* Pd3Au2In2Sn(11-20) slab [No. 160], 4.4 Å slab: PBEsol work function 4.58 eV
* Zr2AuAg(100) slab [No. 139], 6.3 Å slab: HISS work function 3.81 eV